[HSE06] 4H-silicon carbide, Se substituting for C, 4H polytype, charge +1, spin 1/2, on the hexagonal site of C, about Cs symmetry, nucleus: C with 4 Si at 1.85 to 1.89 Å, 4.4 Å from the atom with the most spin, mean of 3 alike: A(¹³C) principal value (smallest in magnitude) = 20.4 MHz, ¹³C hyperfine tensor eigenvalue with the second-largest absolute value = 20.4 MHz, ¹³C hyperfine tensor eigenvalue with the largest absolute value = 23.3 MHz, core polarisation term of the ¹³C isotropic HFCC = -0.43 MHz
[HSE06] carbon (C) [Fd-3m], pair made of an Al substitutional and an O substitutional, charge 0, spin 1/2, about Cs symmetry, nucleus: C with 4 C at 1.53 to 1.55 Å, 2.34 Å from the atom with the most spin: A(¹³C) principal value (smallest in magnitude) = 25.4 MHz, ¹³C hyperfine tensor eigenvalue with the second-largest absolute value = 26.0 MHz, ¹³C hyperfine tensor eigenvalue with the largest absolute value = 36.3 MHz, core polarisation term of the ¹³C isotropic HFCC = -2.88 MHz